First-principles data

t-phase HfO2 (P42/nmc) with 6.25% Pr (cation-site basis) and 1.56% compensating O vacancies (O-site basis), stress-free, one quasi-random Hf30Pr2O63 cell; r²SCAN+rVV10 (remark: this method missed its lab check; the tetragonal cell is distorted, and is tetragonal only on average; the cell is held, and may deform if free; linear only in small fields); mean static k value at fixed strain: 42.0; lowest principal clamped static permittivity ε^S: 20.7; intermediate principal low-frequency dielectric constant at constant strain, ionic plus electronic: 39.4; highest principal static relative permittivity at constant strain: 66.1
amorphous HfO2 with 6.7 OH groups/nm², surface Hf atom (bonded to 6 O, and to S of the adsorbate; 3.3 Å below the adsorbate-free surface's top heavy atom) beside intact adsorbed EtSH, coverage 0.84 per nm²; r²SCAN ΔSCF on r²SCAN+rVV10 geometries (remark: its lab check passed, but had no case like this; one small patch, and a learned potential made the glass; its calibration, in a metal, may not carry over; less sure for a transition metal in a compound); Hf 4f7/2 BE (vs. E_vac of the adsorbate-free surface, one-point calibration to experiment): 20.74 eV
low-density a-InGaZnO4 model with ρ = 4.75 g·cm⁻³, O atom (bonded to 1 Ga and 3 Zn at 1.85 to 2.18 Å), defect-free, quenched sample 3; HSE06 on r²SCAN geometries (remark: such values missed their lab check; a learned potential made the glass); ¹⁷O C_Q: -3.28 MHz
amorphous Al2O3 with 7.2 OH/nm², full inhibitor layer of (tert-butyl)(dimethylamino)dimethylsilane (bound by SiMe2(tBu)(NMe2) + H* → SiC6H15* + C2H7N), 1.11 nm² cell, 1.8 molecules per nm²; optB88-vdW//r²SCAN+rVV10 (remark: r2SCAN+rVV10 missed its lab check on layers' densities and losses; one patch of a glass that a learned potential made; the slab has a lower form; this layer may not form); average reaction energy per molecule: -1.37 eV; energy change on re-adsorption of the most loosely bound inhibitor molecule: -1.37 eV
c-BN, vacancy-mediated P diffusion on the N sublattice, path: the lowest for long-range travel, charge +1; GGA-PBEsol (remark: not checked against measurements); activation energy for migration: 6.91 eV; migration volume (positive if pressure raises the barrier): 3.5 Å3; strain derivative of the migration barrier for biaxial strain in the (001) plane (tensile positive), minimum over orientations: -360 meV/%; maximum ∂E_m/∂ε_biax over orientations, (001) plane, tensile strain positive: 236 meV/%; (∂E_m/∂ε)_min over orientations, uniaxial stress along [110], tension positive: -242 meV/%; (∂E_m/∂ε)_max over orientations, uniaxial stress along [110], tension positive: 150 meV/%
NbCl4(AsH3) + Cl⁻ channel of DEA to gaseous NbCl5(AsH3); PBE0-D3(BJ)//ωB97X-D3(BJ) (remark: not checked against measurements); 0 K thermochemical limit for the reaction: -0.60 eV
amorphous In-Ga-Zn oxide (In:Ga:Zn = 3:1:2), Zn atom (bonded to 4 O; 3.20 Å from the defect) at an O vacancy holding two H (charge 0; as two H on metals; the missing O was bonded to 2 In and 1 Ga; nearest metals Ga at 1.8 Å, In at 2.1 Å, In at 2.4 Å, Ga at 3.4 Å and Zn at 3.5 Å); HSE06 on r²SCAN geometries (remark: such values missed their lab check; a learned potential made the glass); QCC C_Q for Zn-67: 20.2 MHz
Br + Os system (two neutral atoms in free space), lowest electronic state found, head-on collision, by centre-of-mass energy; scalar-relativistic PBE0 (remark: not checked against measurements); r_min at 300 eV: 0.926 Å; r_min at 1000 eV: 0.685 Å; r_min at 3000 eV: 0.506 Å
Ni3Si2 (space group Cmcm, orthorhombic); RPBE//rev-vdW-DF2 (remark: not checked against measurements); Gibbs energy of formation, harmonic approximation, 200 °C: -0.503 eV/atom; Gibbs energy of formation, harmonic approximation, 300 °C: -0.506 eV/atom; Gibbs energy of formation, harmonic approximation, 400 °C: -0.508 eV/atom
reaction Al(Me-amd)(C2H5)* → Al(C2H5)* + Me-amd* on Al-terminated θ-CuAl2(001), Me-amd: N,N'-dimethylacetamidinate; rev-vdW-DF2 (remark: this method missed its lab check; the saddle has no imaginary mode on a rigid slab; DFT didn't follow the whole path); activation barrier relative to the adsorbed reactant: 0.86 eV
the reaction HN(CH3)2* → CH3NHCH2* + H* on Mo(110); rev-vdW-DF2; carbon-hydrogen distance in the activated complex (bond being broken): 1.51 Å; absolute value of the transition-state imaginary frequency, frozen slab: 1048 cm⁻¹; net atomic Bader charges summed over the adsorbate in the transition state: -0.33 e; zero-point energy correction to the forward activation energy: -0.17 eV
diamond cubic Si (space group Fd-3m), interstitial Ir, charge 0, spin 1/2, about Cs symmetry, nucleus: Si with 4 Si at 2.33 to 2.37 Å, 2.33 Å from the atom with the most spin; r²SCAN on HSE06 geometries (remark: the isotropic part lacks core polarization); ²⁹Si isotropic hyperfine coupling constant: 7.51 MHz; ²⁹Si dipolar hyperfine coupling T (A∥ = a_iso + 2T): 0.58 MHz
hydrogenated amorphous silicon nitride (SiN:H) with 20% H (modelled as Si44N62H26), reaction Si-N + HBr → Si-Br + H-N of one molecule with one Si-N bond, at one 1.79 Å bond picked for a low transition state, with the attacked Si bonded to 1 H and 3 N, and the leaving N to 1 H and 2 Si at angles of 119° and 126° to the bond, in the product; r²SCAN+rVV10 (remark: the glass is a bond-switching model; the molecule falls apart with no barrier; the attacked bond doesn't fully break); attacked-Si Bader charge: 2.89 e; partial charge (Bader) on the leaving N: -1.65 e; partial charge (Bader) on the molecule's Br: -0.68 e; Bader charge q(H) of the transferred atom: 0.46 e
wet-etch step in which aqueous H3PO4 breaks the Ge-O bond of Ge(GeH3)3-OH (a cluster representing germanium), 3 further explicit waters, etchant at 1 mol/L, associative path; r²SCAN-D4/SMD//B3LYP-D4 (remark: this method missed its lab check; the change with temperature is unreliable; rough, as its top isn't a saddle); decadic logarithm of the Eyring–Polanyi rate per bond in s⁻¹ at 80 °C with etchant at 1 mol dm⁻³: 3.2; decadic logarithm of the Eyring–Polanyi rate per bond in s⁻¹ at 160 °C with etchant at 1 mol dm⁻³: 3.2
Zr (single atom) / free-standing pristine 1L 1T-ZrS2; rev-vdW-DF2 on r²SCAN+rVV10 geometries (remark: the same calculation in r2SCAN+rVV10 missed its lab check; may not be converged); binding energy at the most stable site, relative to the free atom (positive = bound): 5.96 eV; saddle-point energy for permeation relative to the free atom: -3.74 eV
pristine (100) surface of TiN, bis(ethylcyclopentadienyl)ruthenium adsorbed on a full inhibitor layer of pyridine (bound by pyridine → C5H4N* + ½ H2; 4.5 per nm²), 1.78 nm² cell; rev-vdW-DF2//r²SCAN+rVV10 (remark: not checked against measurements); E_ads of the molecule (negative = bound): -0.60 eV